Calculated properties

4H-SiC (112̄0) surface with the remaining sites H-covered, reaction N2(g) → N2* (addition to dangling bonds; one N atom bonds to each site) at two top atoms that surface each other across a trough (bare Si and bare C), slab model with a 1.07 nm² lateral cell by r²SCAN+rVV10 (remark: one of the step's bonds has already formed) -> zero-point energy correction to the adsorption energy before reaction 0.09 eV
H-passivated GaP(001) with a 2×2 reconstruction, reaction CH3(g) + H* → CH4(g) (abstraction by a radical) at a surface P atom, one hydrogen bonded to each dimer, in-plane cell area 1.18 nm² by r²SCAN+rVV10 -> zero-point energy correction to the adsorption energy before reaction 0.04 eV, change in the reaction energy on including ZPE, for separated reactants going to separated products 0.17 eV
Si(100)-(2×1), with one H on each dimer atom, etch step (*Si)2(*SiH)SiF + H2O2(g) → (*Si)2SiF(OH) + *SiH(OH) (H2O2 breaking the Si-Si dimer bond), 1.18 nm² cell by r²SCAN+rVV10 -> zero-point correction to the adsorption energy before reaction 0.04 eV
unpassivated Cu(111) surface, reaction RuO4 → RuO3* + O* (dissociative adsorption), slab model with a 0.88 nm² lateral cell by r²SCAN+rVV10 -> zero-point energy correction to the adsorption energy before reaction -0.02 eV
bare alpha-Al₂O₃(0001), ligand transfer O* + SiF4 → O-SiF3* + F*, which hands F to a top Al atom (originally bonded to 3 O), periodic surface cell, 1.37 nm² in area by r²SCAN+rVV10 -> zero-point correction to the adsorption energy before reaction 0.03 eV, zero-point contribution to the reaction energy, referenced to the separated reactants and taken to the product 0.01 eV
α-cristobalite SiO2(101) with 4.9 single silanols per nm², reaction O-SiMe2(NMe2)* + H2O2 → O-SiMe(NMe2)(OMe)* + H2O (oxidant's insertion; following O-H* + SiMe2(NMe2)2 → O-SiMe2(NMe2)* + HNMe2; the grafted Si is bonded to one O of the surface), 1.63 nm² cell by r²SCAN+rVV10 -> zero-point energy correction to the adsorption energy before reaction 0.08 eV, change in the reaction energy on including ZPE, for separated reactants going to separated products 0.03 eV
hydroxylated bixbyite In2O3(111), with 3.4 bridging OH per nm², reaction O-H* + HfCl4 → O-HfCl3* + HCl (first ligand exchange), 1.78 nm² cell by r²SCAN+rVV10 -> zero-point energy correction to the adsorption energy before reaction 0.04 eV
MgF2(110), ligand transfer F* + HCl → Cl* + HF, which hands Cl to a top Mg atom (originally bonded to 5 F), 1.58 nm² cell by r²SCAN+rVV10 -> zero-point correction to the adsorption energy before reaction 0.05 eV
otherwise H-covered GaN(0001), reaction AlCl3(g) + NH2* → NH(AlCl2)* + HCl(g) (exchange with a surface group; the two bonds swap partners) at a surface Ga atom, H on three top atoms in four, a neighbouring Ga bears H, 1.05 nm² cell by r²SCAN+rVV10 (remark: the surface rearranged as it relaxed) -> zero-point energy correction to the adsorption energy before reaction 0.04 eV, change in the reaction energy on including ZPE, for separated reactants going to separated products -0.16 eV
bare rutile SnO2(110), ligand transfer O* + Hacac → O-H* + acac*, which hands acac to a top Sn atom (originally bonded to 5 O), 1.29 nm² cell by r²SCAN+rVV10 (remark: sensitive to the slab's thickness) -> zero-point correction to the adsorption energy before reaction 0.02 eV, zero-point contribution to the reaction energy, referenced to the separated reactants and taken to the product 0.01 eV
HfO₂(1̄11) (monoclinic, chlorinated surface, 9.2 Cl/nm²), ligand transfer Cl* + Zn(C2H5)2 → C2H5* + ZnCl(C2H5), which hands C2H5 to a top Hf atom (originally bonded to 4 O and 3 Cl), periodic surface cell, 1.31 nm² in area by r²SCAN+rVV10 (remark: includes the strain of a crowded layer) -> zero-point correction to the adsorption energy before reaction 0.03 eV
bare α-MoO3(010), ligand transfer O* + NbCl5 → O-NbCl4* + Cl*, which hands Cl to a top Mo atom (originally bonded to 6 O), 1.29 nm² cell by r²SCAN+rVV10 (remark: the slab may be too thin) -> zero-point correction to the adsorption energy before reaction 0.02 eV, zero-point contribution to the reaction energy, referenced to the separated reactants and taken to the product 0.03 eV
adsorbate-free m-ZrO₂(1̄11), etch step HF(g) → F (on 1 Zr) + H (on 1 O) (HF splitting its H-F bond, starting over Zr and O), periodic surface cell, 1.33 nm² in area by r²SCAN+rVV10 -> zero-point correction to the adsorption energy before reaction 0.07 eV, zero-point contribution to the reaction energy, referenced to the separated reactants and taken to the product 0.11 eV
otherwise Cl-terminated Ge(001)-(2×1), reaction B2H6(g) → BH3* + BH3(g) (dissociative adsorption) at the two atoms of one dimer (bare Ge and bare Ge), slab model with a 2.56 nm² lateral cell by r²SCAN+rVV10 -> zero-point energy correction to the adsorption energy before reaction 0.02 eV, change in the reaction energy on including ZPE, for separated reactants going to separated products -0.20 eV
(0001)-oriented cobalt with a clean surface, etch step HCl(g) → Cl (on 3 Co) + H (on 3 Co) (HCl breaking its H-Cl bond), periodic surface cell, 0.84 nm² in area by r²SCAN+rVV10 -> zero-point correction to the adsorption energy before reaction 0 eV, zero-point contribution to the reaction energy, referenced to the separated reactants and taken to the product 0.03 eV
hydroxylated hexagonal La2O3(0001), with 10.0 OH per nm², reaction O-H* + MoO2Cl2 → O-MoO2Cl* + HCl (first ligand exchange), 1.20 nm² cell by r²SCAN+rVV10 (remark: a more strongly bound state lies off this path; other bonds change too) -> zero-point energy correction to the adsorption energy before reaction 0.02 eV
otherwise H-terminated Si(001)-(2×1), reaction Ga(CH3)3(g) → Ga(CH3)2* + CH3* (dissociative adsorption) at the two atoms of one dimer (bare Ge and bare Ge), slab model with a 2.36 nm² lateral cell by r²SCAN+rVV10 -> zero-point energy correction to the adsorption energy before reaction 0.03 eV, ΔE_ZPE of the product state, referenced to the separated reactants 0.08 eV
Ru(0001), with a quarter layer of O in hcp hollows (2×2), reaction Hf(NMe2)4 → Hf(NMe2)3* + NMe2* (dissociative adsorption), 1.01 nm² cell by r²SCAN+rVV10 -> zero-point energy correction to the adsorption energy before reaction 0.02 eV, ΔE_ZPE of the product state, referenced to the separated reactants 0.00 eV
Si(001) 2×1 surface, H-terminated away from the reaction site, with one Ga atom in the nearest top-layer site of the same kind not bonded to the reaction site, reaction B2H6(g) → BH3* + BH3(g) (dissociative adsorption) at the two atoms of one dimer (bare Si and bare Si), no H bonded to Ga, surface unit cell of 2.36 nm² by r²SCAN+rVV10 -> zero-point energy correction to the adsorption energy before reaction 0.03 eV, change in the reaction energy on including ZPE, for separated reactants going to separated products -0.18 eV
InF3(01-12), ligand transfer F* + BCl3 → Cl* + BFCl2, which hands Cl to a top In atom (originally bonded to 6 F), 1.17 nm² cell by r²SCAN+rVV10 -> zero-point correction to the adsorption energy before reaction 0.03 eV, zero-point correction to ΔE_r, non-interacting reactants to non-interacting products 0.02 eV
(011̄2) surface of α-AlF₃ at its hexacoordinate site, ligand transfer F* + BCl3 → Cl* + BFCl2, which hands Cl to a top Al atom (originally bonded to 6 F; already with 1 Cl in place of as many F), periodic surface cell, 1.92 nm² in area by r²SCAN+rVV10 -> zero-point correction to the adsorption energy before reaction 0.05 eV
bare TiN(100), etch step *Ti + *NH2 + HF(g) → *Ti-F + NH3(g) (HF turning NH2 into NH3; once the site has reacted with 2 HF), 1.16 nm² cell by r²SCAN+rVV10 -> zero-point correction to the adsorption energy before reaction 0.08 eV, zero-point correction to ΔE_r, non-interacting reactants to non-interacting products 0.02 eV
zinc-blende ZnS(110), with one H2S for each top Zn, a third of them split into SH and H, reaction S-H* + SiMe3(NMe2) → S-SiMe3* + HNMe2 (first ligand exchange), slab model with a 1.22 nm² lateral cell by r²SCAN+rVV10 (remark: the reference surface relaxed to a lower form) -> zero-point energy correction to the adsorption energy before reaction 0.01 eV, change in the reaction energy on including ZPE, for separated reactants going to separated products 0.09 eV
β-phase Si₃N₄(0001) with mixed surface termination, 6.0 NH₂ plus 6.0 NH per nm², etch step (*N)SiF3 + PF5(g) → *N(PF4) + SiF4(g) (PF5 breaking the last Si-N back bond; once the site has reacted with 2 HF; the site also has a dative bond), periodic surface cell, 1.50 nm² in area by r²SCAN+rVV10 (remark: the reference surface relaxed to a lower form) -> zero-point correction to the adsorption energy before reaction 0.02 eV